First-principles data

crystal & symmetry & system & functional & remark & result \\
\hline
bcc W Σ9 (221)[1$\bar{1}$0] symmetric tilt grain boundary, O diffusion & - & - & RPBE & the same calculation in r2SCAN missed its lab check & segregation energy relative to the most stable site in bulk W (negative = favourable) -3.27 eV \\
non-crystalline In–Ga–Zn oxide with [In]:[Ga]:[Zn] = 3:1:2 & - & O atom (neighbours In at 2.06 Å (which has 6 O), Zn at 2.12 Å (5 O), Zn at 2.17 Å (5 O), In at 2.19 Å (4 O); H at 2.17 Å; 2.17 Å from the defect) at an O vacancy with one H 2.3 Å away (charge -1; as H on metal; the missing O was bonded to 3 In and 1 Ga; the metals nearest to the vacant site are Ga at 1.8 Å, In at 2.1 Å, In at 2.3 Å, In at 2.7 Å and Zn at 3.0 Å) & LAK on r2SCAN geometries & such values missed their lab check; a learned potential made the glass; the structure isn't a minimum in HSE06; it may ionize in a larger cell; metals trap two of the electrons, and in HSE06 such forms are almost never as stable as charge +1; the sign means little, as η is near 1 & ¹⁷O C_Q 2.85 MHz; EFG asymmetry parameter η 0.95 \\
SiO$_{2}$(101) (α-cristobalite, 4.9 single silanols/nm²) & - & band of the wag of CH2 bonded to C and N (the higher in wavenumber of 2 such; one mode per cell) at the reacting site after the step O-H* + SiMe3(NEt2) → O-SiMe2(NEt2)* + CH4, 1.6 nm² per periodic cell & rev-vdW-DF2 & such values missed their lab check in r2SCAN+rVV10; the product may have lower forms & band position (harmonic approximation) 1372 cm-1 \\
low-density amorphous InGaZnO$_{4}$ (4.75 g/cm³) & - & In atom (bonded to 5 O; to 6 O without the defect; 2.25 Å from the defect) at an O vacancy (charge +2; the missing O was bonded to 3 In and 1 Ga; nearest metals In at 2.0 Å, In at 2.2 Å, Ga at 2.4 Å, In at 2.8 Å and Zn at 3.6 Å) & r²SCAN & not checked against measurements; a learned potential made the glass; includes a lasting rearrangement of the glass; without the cell's charged background, about 0.2 eV higher per unit of positive charge; with the core hole its sign may differ & initial-state In 1s binding energy relative to the average for indium in the defect-free film 0.27 eV; initial-state In 1s core-level binding energy shift relative to the same atom in the defect-free structure 0.47 eV \\
4H-SiC & P63mc & Mg on Si's site next to Si on C's site, 4H polytype, charge 0, on the Si site with 4 C at 1.88 to 1.89 Å and the C site with 4 Si at 1.89 Å & r²SCAN & such values missed their lab check; the frozen core may make Si's shifts 10 to 20% too large & Si 2p E$_{B}$(defective) − E$_{B}$(pristine) in the initial-state picture for an atom 1.2 Å from the defect centre -1.00 eV; Si 2p ΔBE (initial state, defective minus perfect crystal, 3-atom average at 2.9 Å from the defect center) -0.38 eV; Si 2p ΔBE (initial state, defective minus perfect crystal, 3-atom average at 3.5 Å from the defect center) 0.11 eV \\
amorphous Al2O3 on bixbyite In2O3(001) & - & added F atom (bonded to 1 Al at 1.73 Å; 1.4 Å into the amorphous Al2O3 from the interface) at an O vacancy with added F (charge +1; 1.4 Å into the amorphous Al2O3 from the interface) in a stack & HSE06 & one small model of the interface & q_F (IAO, ground state) -0.54 e \\
GeS$_{2}$ (amorphous) & - & one CH4 molecule, transition state with closest guest–host pair H···S at 2.63 Å, in one cell's bottleneck centred 2.3 Å from the nearest atom of the glass without the guest & r2SCAN+rVV10 & a learned potential made the glass; the top is approximate, as no saddle converged & total Bader charge of the molecule -0.01 e; r$_{max}$ (longest bond in the molecule) 1.091 Å; largest shift in position of a host atom 1.00 Å; E$_{strain}$ (glass) 0.43 eV \\
non-crystalline In–Ga–Zn oxide with [In]:[Ga]:[Zn] = 2:1:1 & - & O vacancy holding one H (charge 0; as H on metal; the missing O was bonded to 3 In and 1 Zn; nearest metals In at 2.0 Å, In at 2.1 Å, In at 2.4 Å, Zn at 2.5 Å and Zn at 3.5 Å) & HSE06 on r2SCAN geometries & not checked against measurements; a learned potential made the glass; it may ionize in a larger cell; this form is never the stable one in HSE06 & rms width of the whole ESR spectrum from In, Ga and H hyperfine coupling 289.9 mT; standard deviation of the full EPR spectrum due to In, Ga and H hyperfine splittings excluding the largest-contributing nucleus 131.4 mT; normalized participation ratio of the spin density (~170-atom cell) 0.058 \\
gas-phase ligand-exchange reaction MoO$_{2}$Cl$_{2}$ + SiF$_{4}$ → MoO$_{2}$ClF + SiClF$_{3}$ & - & - & PBE0-D3(BJ)//ωB97X-D3(BJ) & not checked against measurements & enthalpy of activation at 298 K (singlet pathway, from separated reactants) 103.0 kJ/mol \\
monoclinic zirconia & - & $\mathrm{F_{i}}$–$\mathrm{F_{O}}$ complex, charge -1, spin 1/2, on the O site with 3 Zr at a mean 2.09 Å, about C1 symmetry, nucleus: Zr with 6 O at 2.13 to 2.30 Å and 2 F at 2.31 to 2.52 Å, with the most spin & DD-PBE0 on HSE06 geometries & hardly checked against measurements for such a metal; the orbital term is left out, and may be large; the isotropic part lacks core polarization & ⁹¹Zr anisotropic hyperfine coupling constant b (A∥ = a + 2b) -15.0 MHz \\
amorphous Ga-Zn oxide (Ga:Zn = 1:5) & - & Zn atom (bonded to 4 O; 2.77 Å from the defect) at interstitial H (charge -1; as a hydroxyl; nearest metals Zn at 2.3 Å, Zn at 2.5 Å, Zn at 2.8 Å, Zn at 3.0 Å and Zn at 3.4 Å) & r²SCAN & not checked against measurements; a learned potential made the glass; metals trap two of the electrons, and in HSE06 such forms are almost never as stable as charge +1; includes a lasting rearrangement of the glass; without the cell's charged background, about 0.2 eV higher per unit of positive charge; with the core hole its sign may differ & initial-state Zn 1s binding energy relative to the average for zinc in the defect-free film 0.23 eV; initial-state Zn 1s core-level binding energy shift relative to the same atom in the defect-free structure -0.02 eV \\
the first intermediate in the aqueous cleavage of the Ge-O bond of Ge(OH)3-OGe(OH)3 (a cluster model of GeO2) by oxalic acid & - & 3 further explicit waters, etchant at 1 mol/L, associative path; at this point: adduct & ωB97M-V/SMD//B3LYP-D4 & - & Ge-O WBO (bond to leaving group) 0.69; IAO partial charge of the central Ge 1.74 e; q$_{IAO}$(leaving O) -0.93 e \\
single-layer MoS$_{2}$ nanosheet & - & one impact of a neutral 25 eV Cl atom, normal incidence, impact line 1.44 Å from one top S atom and 1.89 Å from another top S atom, slab at 0 K & RPBE on r2SCAN geometries & not checked against measurements; a longer run might end differently; one trajectory, not a mean & irreversible energy change: relaxed slab with the Cl and all ejecta at rest, over the untouched slab and the free projectile -0.57 eV \\
Si(100)-2×1 surface saturated with H–Si–Si–OH dimers, all oriented the same way within a row & - & surface O atom (bonded to Si, and to Si of the adsorbate; 0.1 Å below the adsorbate-free surface's top heavy atom; one of 2 alike) beside the adsorbed product of the step O-H* + O-SiH2Cl* → (O)2SiH2* + HCl (earlier: SiH2Cl2 binds at O-H and loses Cl as HCl), areal coverage of 0.85 per square nanometer & r2SCAN on r2SCAN+rVV10 geometries & the surface is metastable, as it has a lower form; the product may have lower forms & Q$_{Bader}$ of O (ground state) -1.64 e; Bader charge on O in the core-hole state, including the charge of the hole -0.95 e \\
bare bixbyite Y$_{2}$O$_{3}$(111) surface & - & reaction Y* + SiBr4(g) → [1 Si in Y's place, with 1 Br adsorbed]* + YBr3(g) at a top Y atom (originally bonded to 5 O), 1.94 nm² slab cell & RPBE//r2SCAN+rVV10 & not checked against measurements & reaction energy ΔE of the surface conversion -1.97 eV \\
N$_{2}$O on the DMBD-covered Ru(0001) surface (1.3 DMBD nm⁻²) & - & 1.59 nm² cell, dmbd: 2,3-dimethylbutadiene & RPBE//rev-vdW-DF2 & the same calculation in rev-vdW-DF2 missed its lab check on clean surfaces & adsorbate binding energy (negative = attractive) -0.22 eV \\
gaseous AlMe2(Me-amd) & - & name: (N,N'-dimethylacetamidinato)dimethylaluminium & binary-encounter-Bethe (BEB) theory on Hartree-Fock orbitals with an ωB97M-V threshold & this method missed its lab check & total electron ionization (EI) cross-section maximum 22.7 Å² \\
Ga-Zn-O in the amorphous phase (Ga:Zn at. ratio 2:1) & - & Zn atom (bonded to 4 O; 3.92 Å from the defect) at interstitial H (charge -1; as a hydroxyl; nearest metals Ga at 2.4 Å, Ga at 2.4 Å, Ga at 2.7 Å, Zn at 2.8 Å and Ga at 3.1 Å) & r²SCAN & such values missed their lab check; a learned potential made the glass; metals trap two of the electrons; includes a lasting rearrangement of the glass & nuclear quadrupole coupling constant C_Q of ⁶⁷Zn -11.6 MHz; EFG asymmetry parameter η 0.64 \\
unsupported (011) nanosheet comprising 3 cationic layers of antipolar Pbca-Hf$_{0.5}$Zr$_{0.5}$O$_{2}$ & - & indices based on a 10.0 × 5.2 × 5.1 Å unit cell, layered Hf/Zr ordering, bare surfaces & r2SCAN+rVV10 & not checked against measurements; the film left that phase as it relaxed, and what it became depends on the search & surface excess stress per side of the slab, parallel to the 7.29 Å cell axis (negative if compressive) 0.45 N/m; excess shear stress per face along the 7.29 Å cell edge (absolute value) 0.01 N/m \\
the aqueous cleavage of the Sn-N bond of SnF3-NHSn(OH)3 (a cluster model of the oxidised surface of a nitride of Sn) by H2O2 (keeping its O-O bond) & - & 3 further explicit waters, etchant at 1 mol/L, a path on which the metal first binds the new group & PBE0-D3(BJ)/SMD//B3LYP-D4 & this method missed its lab check; the metal has fewer neighbors than in many solids, so may react far more easily than its film; the metal may hold too few waters; ωB97M-V's barriers on metals are below measured ones; forms with a further bridge, which can be much lower, were left out & effective activation Gibbs energy at 25 °C (maximum rise above the lowest preceding minimum, reactants included) 85.0 kJ/mol; log10 of the per-bond transition state theory rate in s⁻¹ at 25 °C in 1 M etchant -2.1 \\
fluorinated monoclinic HfO2(001), with 7.6 bridging F per nm² & - & C atom (bonded to 3 H and N; one of 6 alike) of intact adsorbed HfCp(NMe2)3, coverage 0.95 per nm² & r2SCAN on r2SCAN+rVV10 geometries & one of several forms of this termination; the surface is metastable, as it has a lower form & Q$_{Bader}$ of C (ground state) 0.33 e; Bader charge on C in the core-hole state, including the charge of the hole -0.77 e; Bader electrons gained by the adsorbate upon core-hole creation (overestimates the charge transfer) 0.14; difference between the highest and lowest initial-state C 1s shifts of like atoms 0.31 eV \\
AlI$_{3}$* dissociation to AlI$_{2}$* and I* on the Al/Ir-terminated IrAl(110) surface with 15.6 preadsorbed Ir atoms per nm² & - & slab cell with a surface area of 1.02 nm² & r2SCAN+rVV10//rev-vdW-DF2 & the same calculation in rev-vdW-DF2 missed its lab check on clean surfaces' barriers; the clean surface's value is doubtful & ΔΔE_TS (covered − clean, each vs. gas phase) -0.25 eV \\
bare w-ZnO(10$\bar{1}$0) & - & ordered monolayer of the carboxylic acid C13H26O2 (R-COOH → RCOO* + H*, R = dodecyl, H* on a surface anion) & r2SCAN+rVV10 on rev-vdW-DF2 geometries & this kind of calculation missed its lab check & grafting density σ with minimum energy per molecule (σ = 2.98, 3.98 or 4.47) 2.98 molecules/nm² \\
non-crystalline In–Ga–Zn oxide with [In]:[Ga]:[Zn] = 1:1:2 & - & H atom (neighbours Zn at 1.67 Å (which has 3 O), In at 2.04 Å (5 O), In at 2.40 Å (5 O); nearest O at 2.69 and 2.75 Å) at an O vacancy holding one H (charge +1; as H on metal; the missing O was bonded to 2 In and 2 Zn; nearest metals Zn at 1.7 Å, In at 2.2 Å, In at 2.5 Å, Zn at 2.7 Å and Ga at 3.2 Å) & HSE06 on r2SCAN geometries & such values missed their lab check, which had only other elements; a learned potential made the glass & quadrupolar coupling C_Q(²H) 0.045 MHz; EFG asymmetry parameter η 0.23 \\
gas-phase dissociation TeCl(OSiMe3) → Te(OSiMe3) + Cl & - & - & ωB97M-V//ωB97X-D3(BJ) & not checked against measurements & D_0 2.69 eV \\
cubic purple plague (AuAl$_{2}$) & Fm$\bar{3}$m, #225 & $\mathrm{In_{Al}}$ center, chemical-potential range limited by precipitation of the pure elements or by vacancies forming spontaneously, without other compounds as competing phases & r²SCAN & not checked against measurements & In impurity formation energy in the Au-rich limit, referenced to bulk In -0.10 eV; In impurity formation energy in the Al-rich limit, referenced to bulk In 0.63 eV \\
non-crystalline In–Ga–Zn oxide with [In]:[Ga]:[Zn] = 1:3:2 & - & O atom (bonded to 2 Ga and 1 Zn; 3.59 Å from the defect) at interstitial H (charge -1; as a hydroxyl; nearest metals Ga at 2.4 Å, Ga at 2.7 Å, Ga at 2.7 Å, In at 2.7 Å and In at 2.8 Å) & LAK on r2SCAN geometries & such values missed their lab check; a learned potential made the glass; metals trap two of the electrons, and in HSE06 such forms are almost never as stable as charge +1 & ¹⁷O C_Q 4.97 MHz \\
α-Al2O3 & R-3c & Ge on Al's site next to Ge on Al's site, in its lowest form at each charge & DD-r2SCAN & the pair may not be bound; not checked against measurements & lowest eigenvalue of the elastic dipole tensor in charge state -2, with the Fermi level at the VBM (positive for lattice expansion) 16.2 eV; middle principal elastic dipole moment at charge -2, Fermi level at VBM (sign convention: positive expands the crystal) 54.4 eV; largest elastic dipole eigenvalue at charge -2, Fermi energy at the valence-band maximum (positive if the lattice expands) 58.2 eV \\
isolated C adatom on Zr(0001) & - & - & r2SCAN+rVV10 & this method missed its lab check on barriers; the adatom is metastable, as it's lower once it enters or rearranges the surface; it may sink or react before it hops; the slab's magnetism may be an artefact & surface migration energy by the hopping mechanism, easiest direction 0.743 eV \\
ZnTe (F-43m) with Na on 1.56% of the Zn sites (2.8×10²⁰ cm⁻³) & - & periodic array of neutral dopants, at the undoped r2SCAN+rVV10 lattice, no spin-orbit coupling & r²SCAN & not checked against measurements & no. of itinerant holes per dopant atom 1 \\
O interstitial near the o-Hf$_{0.5}$Zr$_{0.5}$O$_{2}$(100)/a-Al$_{2}$O$_{3}$ interface & - & site in a-Al$_{2}$O$_{3}$ at 4.4 Å from interface no. 1, coordinated by 3 Al in the 0 state and by 3 Al in the -2 state & TASK & one site in one model; a metastable level in HSE06; the defect moves or rebonds away from this site; a charge may be bound only by the small cell; its depth differs with its charge; the same calculation in HSE06 missed its lab check & E$_{t}$ − E$_{V}$ (0/-1, o-Hf$_{0.5}$Zr$_{0.5}$O$_{2}$) 2.12 eV \\
interstitial O$_{2}$ molecule in amorphous In-Ga-Zn oxide (In:Ga:Zn = 5:1:3) & - & mean over sites beside voids & DD-PBE0 & a learned potential made the glass; not checked against measurements, and a related check on crystals missed & (0/2−) charge transition level below the CBM 0.70 eV; (0/−) charge transition level below the CBM 0.92 eV \\